DFT results

r2SCAN run on GaIrSr2 (R3m, rhombohedral) finished: intrinsic resistivity at 300 K = 27.0 uOhm cm
PBEsol run on RuTiSc (P-62m, hexagonal) (remark: doubtful) finished: intrinsic resistivity at 300 K = 203.8 uOhm cm
PBEsol run on SnAlSc6 (P4/mmm, tetragonal) finished: intrinsic resistivity at 300 K = 77.8 uOhm cm
r2SCAN run on MoTiGe4 (Cmmm, orthorhombic) finished: intrinsic resistivity at 300 K = 18.9 uOhm cm
r2SCAN run on NbCaB4 (P6/mmm, hexagonal) finished: intrinsic resistivity at 300 K = 20.5 uOhm cm
r2SCAN run on Ag2YSr (P4/mmm, tetragonal) finished: intrinsic resistivity at 300 K = 21.0 uOhm cm
r2SCAN run on CaCu2C2 (Fddd), on the lattice of CaRu2C2 finished: intrinsic resistivity at 300 K = 61.6 uOhm cm
r2SCAN run on Rh7Ti (Fm-3m, cubic) finished: intrinsic resistivity at 300 K = 8.3 uOhm cm
r2SCAN run on ZrTa2Ge6 (C222, orthorhombic) finished: intrinsic resistivity at 300 K = 19.5 uOhm cm
r2SCAN run on Al7Ru2 (P-31m, trigonal) (remark: doubtful) finished: intrinsic resistivity at 300 K = 22.0 uOhm cm
r2SCAN run on Mo2Ta2Nb3 (R-3m, rhombohedral) finished: intrinsic resistivity at 300 K = 15.9 uOhm cm
r2SCAN run on Zr3C2As (P63/mmc, hexagonal), lattice parameters set to Ti3C2As values finished: intrinsic resistivity at 300 K = 22.1 uOhm cm
PBEsol run on Al10TaW (P312, trigonal) finished: intrinsic resistivity at 300 K = 17.5 uOhm cm
PBEsol run on MgYPdAg (F-43m) finished: intrinsic resistivity at 300 K = 21.4 uOhm cm
PBEsol run on AlCuTi (P4/nmm, tetragonal) finished: intrinsic resistivity at 300 K = 28.5 uOhm cm
PBEsol run on AlZnRhIr (F-43m, cubic) finished: intrinsic resistivity at 300 K = 2.9 uOhm cm
PBEsol run on CuRh2Ta (P4/mmm, tetragonal) finished: intrinsic resistivity at 300 K = 9.0 uOhm cm
r2SCAN run on MoTa2CB2 (Pm, monoclinic) finished: intrinsic resistivity at 300 K = 46.0 uOhm cm
r2SCAN run on Mo6PtGa (Pm-3) finished: intrinsic resistivity at 300 K = 50.6 uOhm cm
r2SCAN run on face-centered cubic iridium, ε_[110] = +0.8%, uniaxial finished: intrinsic resistivity at 300 K = 4.8 uOhm cm [measured: unstrained Ir (Fm-3m): resistivity 5.29 μΩ cm (electrical conductivity)]
r2SCAN run on TaZrSi (P4/nmm, tetragonal) finished: intrinsic resistivity at 300 K = 14.7 uOhm cm
PBEsol run on AgPd2Mg (P4/mmm, tetragonal), lattice parameters set to MgPd2Zn values finished: intrinsic resistivity at 300 K = 2.8 uOhm cm
r2SCAN run on CuNbGe (I4/mmm) finished: intrinsic resistivity at 300 K = 24.3 uOhm cm
PBEsol run on HfZrMo2 (P4/mmm) (remark: doubtful) finished: intrinsic resistivity at 300 K = 32.1 uOhm cm
PBEsol run on Sc2ZrZnCu2Al3 (Amm2) finished: intrinsic resistivity at 300 K = 114.5 uOhm cm
r2SCAN run on ZnAgAu2Ti2Mg2 (P-4m2, tetragonal) finished: intrinsic resistivity at 300 K = 28.3 uOhm cm
PBEsol run on Zn2MgSrSi2 (P-3m1, trigonal) finished: intrinsic resistivity at 300 K = 61.7 uOhm cm
r2SCAN run on SnPdBaSi2 (I4mm, tetragonal), lattice parameters set to BaPdGeSi2 values finished: intrinsic resistivity at 300 K = 18.0 uOhm cm
PBEsol run on LiCu3 (Pmm2) finished: intrinsic resistivity at 300 K = 4.2 uOhm cm
r2SCAN run on Al2Ir2La (I4/mmm, tetragonal), lattice parameters set to LaIr2Ga2 values finished: intrinsic resistivity at 300 K = 19.2 uOhm cm
PBEsol run on Ta3Au (Cmmm) finished: intrinsic resistivity at 300 K = 19.9 uOhm cm
r2SCAN run on Cu2Ni6C (Fm-3m, cubic), lattice parameters set to Ni6Zn2C values finished: intrinsic resistivity at 300 K = 7.8 uOhm cm